DFT results

HSE06 hybrid DFT run on YAgSe₂ (P3̄m1), (101̄0) face, thickness t = 13.9 Å finished: surface formation energy = 0.55 J m-2
r2SCAN meta-GGA run on BaCa₂Ti₃F₁₈ (Immm) finished: average nearest-neighbor distance around Ca (CN = 6) = 2.301 Å